Crystal; System; Functional; Remark; Result
bare β-Si3N4(0001); reaction ZrCl4 → ZrCl3* + Cl* (dissociative adsorption), cell area 1.50 nm²; transition-state theory on rev-vdW-DF2//r²SCAN+rVV10; "r2SCAN+rVV10 missed its lab check on barriers; a higher saddle may lie on the way; other bonds change too"; "log10(k/s⁻¹) from the adsorbed state at 100 °C -11.4; log10(k/s⁻¹) from the adsorbed state at 200 °C -6.2; log10(k/s⁻¹) from the adsorbed state at 300 °C -2.7; log10(k/s⁻¹) from the adsorbed state at 400 °C -0.3"
Ge(100)(2×1) with two H atoms per dimer (one on each Ge); etch step (*Ge)2(*GeH)Ge(OH) + H2O(g) + H2O(g) → (*Ge)(*GeH)Ge(OH)2 + *GeH + H2O(g) (H2O breaking the Ge-Ge back bond, with a second H2O as the proton's relay), cell area 1.28 nm²; transition-state theory on rev-vdW-DF2//r²SCAN+rVV10; r2SCAN+rVV10 missed its lab check on barriers; "log10(k/s⁻¹) for barrier crossing from the adsorbed state at 25 °C -15.8; log10(k/s⁻¹) for barrier crossing from the adsorbed state at 250 °C -4.1; log10(k/s⁻¹) for barrier crossing from the adsorbed state at 600 °C 2.1"
OH-terminated α-cristobalite SiO2(101) with 4.9 OH nm⁻² as single silanols; "reaction O-SiH2(NEt2)* + H2O2 → O-SiH2(OOH)* + HNEt2 (co-reactant's ligand exchange; following O-H* + SiH2(NEt2)2 → O-SiH2(NEt2)* + HNEt2; the grafted Si is bonded to one O of the surface), cell area 1.63 nm²"; transition-state theory on HSE06-D3(BJ)//r²SCAN+rVV10; "r2SCAN+rVV10 missed its lab check on barriers; other bonds change too"; "log10(k/s⁻¹) from the adsorbed state at 300 °C 8.7; log10(k/s⁻¹) from the adsorbed state at 400 °C 9.3"
otherwise clean GaP(110); "reaction Ga(CH3)2* → GaCH3* + CH3* (decomposition of an adsorbed fragment; the group's CH3 moves to a surface Ga atom that is bonded to its site, and its Ga atom bonds to a surface Ga atom that is bonded to its site) at two bonded surface atoms (Ga-CH3 and P-Ga(CH3)2), cell area 1.25 nm²"; transition-state theory on RPBE//r²SCAN+rVV10; r2SCAN+rVV10 missed its lab check on barriers; "log₁₀ k at 400 °C (barrier crossing, k in s⁻¹) 8.7; log₁₀ k at 550 °C (barrier crossing, k in s⁻¹) 9.3; log₁₀ k at 700 °C (barrier crossing, k in s⁻¹) 9.8"
Si(100)-(2×1), with one H on each dimer atom; reaction Si-H* + AlMe3 → Si-Me* + AlHMe2 (ligand's swap with surface hydrogen), 1.18 nm² cell; transition-state theory on HSE06-D3(BJ)//r²SCAN+rVV10 with a ωB97M-V cluster correction; not checked against measurements; "log10(k/s⁻¹) from the adsorbed state at 300 °C 2.4; log10(k/s⁻¹) from the adsorbed state at 400 °C 3.7"
β-ZrF4(100) carrying one extra ZrF4 formula unit; ligand transfer F* + Si(CH3)4 → CH3* + SiF(CH3)3, which hands CH3 to the added Zr atom (originally bonded to 6 F), 1.54 nm² supercell; transition-state theory on HSE06-D3(BJ)//r²SCAN+rVV10; "r2SCAN+rVV10 missed its lab check on barriers; a lower path may exist"; "log10(k/s⁻¹) from the adsorbed state at 150 °C -6.7; log10(k/s⁻¹) from the adsorbed state at 250 °C -3.2; log10(k/s⁻¹) from the adsorbed state at 350 °C -0.9"
bare Si0.5Ge0.5(001)-2×1 surface, epitaxially strained to silicon (−2.0%); "reaction Si2H6(g) → Si2H5* + H* (dissociative adsorption; Si2H5 goes to the Ge atom and H to the Si atom) at the two atoms of one dimer (bare Si and bare Ge), 2.36 nm² supercell"; transition-state theory on rev-vdW-DF2//r²SCAN+rVV10; "r2SCAN+rVV10 missed its lab check on barriers; one random arrangement of the alloy"; "log10(k/s⁻¹) from the adsorbed state at 800 °C 9.8; log10(k/s⁻¹) from the adsorbed state at 1000 °C 10.1"
hydroxylated HfO2(-111) of the monoclinic phase, with 2.3 terminal and 2.3 bridging OH groups per nm²; "reaction O-H* + O-SiCl3* → (O)2SiCl2* + HCl (later ligand exchange; following O-H* + SiCl4 → O-SiCl3* + HCl; the grafted Si is bonded to two O of the surface), cell area 1.31 nm²"; transition-state theory on RPBE//r²SCAN+rVV10; "r2SCAN+rVV10 missed its lab check on barriers; other bonds change too; the forward barrier counts from a state in which a bond has already changed; the products lie above the transition state; the saddle may be that of another motion"; "log₁₀ of the barrier-crossing rate constant (s⁻¹) from an intermediate at 100 °C 2.9; log₁₀ of the barrier-crossing rate constant (s⁻¹) from an intermediate at 200 °C 5.2; log₁₀ of the barrier-crossing rate constant (s⁻¹) from an intermediate at 300 °C 6.7; log₁₀ of the barrier-crossing rate constant (s⁻¹) from an intermediate at 400 °C 7.8"
hydroxylated α-Al2O3(0001) with 15.3 bridging OH per nm²; reaction O-H* + Al(acac)3 → O-Al(acac)2* + Hacac (first ligand exchange), cell area 1.37 nm²; transition-state theory on r²SCAN+rVV10; "this method missed its lab check on barriers; a higher saddle may lie on the way; crowded by its periodic images; other bonds change too; the products lie above the transition state"; "log10(k/s⁻¹) from the adsorbed state at 100 °C 1.4; log10(k/s⁻¹) from the adsorbed state at 200 °C 3.8; log10(k/s⁻¹) from the adsorbed state at 300 °C 5.4; log10(k/s⁻¹) from the adsorbed state at 400 °C 6.5"
Ge(001)-2x1:H; reaction H* + H* → H2(g) (recombinative desorption) at facing atoms of two dimer rows (Ge-H and Sn-H), 2.56 nm² supercell; transition-state theory on HSE06-D3(BJ)//r²SCAN+rVV10 with a ωB97M-V cluster correction; r2SCAN+rVV10 missed its lab check on barriers; "log10 k (k in s⁻¹) at 300 °C -6.0; log10 k (k in s⁻¹) at 400 °C -3.1; log10 k (k in s⁻¹) at 500 °C -1.0"
diamond(001)-2×1 with H on all other surface sites; "reaction PH2* → PH* + H* (decomposition of an adsorbed fragment; the group's H moves to a surface C atom that is bonded to its site) at the two atoms of one dimer (C-PH2 and bare C), 1.01 nm² supercell"; transition-state theory on r²SCAN+rVV10; this method missed its lab check on barriers; "log10 k (k in s⁻¹) at 700 °C 9.8; log10 k (k in s⁻¹) at 900 °C 10.3; log10 k (k in s⁻¹) at 1100 °C 10.7"
bare Cu(111); "reaction Cl* + SiH3* → SiH3Cl (ligand's removal by a reducing agent's fragment; following SiH3Cl → SiH3* + Cl*; the grafted Si is bonded to three Cu of the surface), 0.88 nm² cell"; transition-state theory on RPBE//r²SCAN+rVV10; "not checked against measurements; a lower path may exist"; "log10 k (k in s⁻¹) at 100 °C -0.1; log10 k (k in s⁻¹) at 200 °C 2.4; log10 k (k in s⁻¹) at 300 °C 4.1; log10 k (k in s⁻¹) at 400 °C 5.2"